Simulation summary

When a (102)-oriented orthorhombic ScAsS surface in Pnma is calculated with r2SCAN, the specific surface energy is 0.76 J m⁻².

When the (010) surface of La3Mg4Sb5O21 in P1 is calculated with r2SCAN (remark: may be polar), the specific surface energy is 1.35 J m⁻².

We ran r2SCAN on a (011)-oriented orthorhombic Mn₃IrAl surface in P2₁2₁2₁ and found that its specific surface energy is 1.90 J m⁻².

We ran r2SCAN on a (211)-oriented cubic ScNi₃B surface in Pm3̄m (ISPIN = 1) and found that its specific surface energy is 2.05 J m⁻².

When a (110)-oriented orthorhombic NaBiTc₂O₆ surface in Pmn2₁ is calculated with r2SCAN+rVV10, the specific surface energy is 1.75 J m⁻².

We ran r2SCAN+rVV10 on the (310) surface of Pb3InSe3Br in Pm-3m and found that its specific surface energy is 0.28 J m⁻².

When a (110)-oriented monoclinic ZrTiCr₂Ge₂ surface in P2₁/m is calculated with r2SCAN, the specific surface energy is 1.92 J m⁻².

We ran r2SCAN on the (013) surface of Sc2Te3 in Fddd and found that its specific surface energy is 0.38 J m⁻².

We ran PBEsol on the (001) surface of Fe4CoB3 in I4/mcm (another cut) and found that its specific surface energy is 3.18 J m⁻².

When a (112̄0)-oriented trigonal Be₁₅Al₄O₂₁ surface in P31m is calculated with r2SCAN, the specific surface energy is 1.53 J m⁻².

We ran r2SCAN on a (010)-oriented orthorhombic Pb₂ReTcO₆ surface in Imma and found that its specific surface energy is 0.91 J m⁻².

When a (112̄0)-oriented rhombohedral Zn₂AuInO₄ surface in R3̄m is calculated with r2SCAN, the specific surface energy is 1.08 J m⁻².

When a (411)-oriented c-Na₃PSe₄ surface is calculated with r2SCAN (remark: may be polar), the specific surface energy is 0.41 J m⁻².

When a (210)-oriented orthorhombic CrMnFeC surface in Pna2₁ is calculated with r2SCAN, the specific surface energy is 2.29 J m⁻².

We ran r2SCAN on the (131) surface of Nb4SiC2 in Cmcm and found that its specific surface energy is 2.27 J m⁻².

When a (110)-oriented orthorhombic V₃CoNi₂Si₃ surface in Pnma is calculated with r2SCAN, the specific surface energy is 2.51 J m⁻².